Simulation summary

| formula | system | theory | remark | result |
|---|---|---|---|---|
| clean Rh(111) | ordered monolayer of the phosphonic acid C10H6F17O3P (R-PO(OH)2 → RPO3* + H2, R = 1H,1H,2H,2H-perfluorodecyl), 3.22 molecules per square nanometre, with 2 in the computational cell | BEEF-vdW on rev-vdW-DF2 geometries | not checked against measurements | reaction energy per molecule relative to the uncoated surface and gas-phase molecules (negative = favorable) -1.28 eV; substrate work function before coating 5.36 eV |
| clean Co(0001) | ordered monolayer of the phosphonic acid C10H6F17O3P (R-PO(OH)2 → RPO3H* + ½ H2, R = 1H,1H,2H,2H-perfluorodecyl), 2.72 molecules per square nanometre, with 1 in the computational cell | rev-vdW-DF2 | not checked against measurements | reaction energy per molecule relative to the uncoated surface and gas-phase molecules (negative = favorable) -1.88 eV; ΔE_rxn per unit area (vs uncoated surface + gas, negative if exothermic) -5.1 eV/nm²; substrate work function before coating 5.23 eV |
| clean Ag(111) | ordered monolayer of the carboxylic acid C11H5F17O2 (R-COOH → RCOO* + ½ H2, R = 1H,1H,2H,2H-perfluorodecyl), 2.78 molecules per square nanometre, with 1 in the computational cell | rev-vdW-DF2 | not checked against measurements | reaction energy per molecule relative to the uncoated surface and gas-phase molecules (negative = favorable) -0.87 eV; ΔE_rxn per unit area (vs uncoated surface + gas, negative if exothermic) -2.4 eV/nm²; substrate work function before coating 4.77 eV |
| (110) face of Si with one Si–H bond per top-layer atom | ordered monolayer of the alkene C10H20 (Si-H* + R-CH=CH2 → Si-CH2CH2R*, R = octyl), 4.79 molecules per square nanometre, with 2 in the computational cell | optB88-vdW on rev-vdW-DF2 geometries | not checked against measurements | reaction energy per molecule relative to the uncoated surface and gas-phase molecules (negative = favorable) -2.20 eV |
| bare RuAl(110) surface | ordered monolayer of the thiol C18H38S (R-SH → RS* + ½ H2, R = octadecyl), 3.99 molecules per square nanometre, with 1 in the computational cell | r2SCAN+rVV10 on rev-vdW-DF2 geometries | not checked against measurements; r2SCAN+rVV10's magnetism here may be an artefact | reaction energy per molecule relative to the uncoated surface and gas-phase molecules (negative = favorable) -3.77 eV; substrate work function before coating 4.81 eV |
| bare Al(111) | ordered monolayer of the phosphonic acid C10H6F17O3P (R-PO(OH)2 → RPO3* + H2, R = 1H,1H,2H,2H-perfluorodecyl), 2.42 molecules per nm², 1 per cell | BEEF-vdW on rev-vdW-DF2 geometries | not checked against measurements; a thicker slab binds a little more weakly | reaction energy per molecule relative to the uncoated surface and gas-phase molecules (negative = favorable) -3.91 eV |
| clean Pt(111) | ordered monolayer of the carboxylic acid C3H6O2 (R-COOH → RCOO* + ½ H2, R = ethyl), 3.75 molecules per square nanometre, with 1 in the computational cell | r2SCAN+rVV10 on rev-vdW-DF2 geometries | not checked against measurements | reaction energy per molecule relative to the uncoated surface and gas-phase molecules (negative = favorable) -0.54 eV; substrate work function before coating 5.85 eV |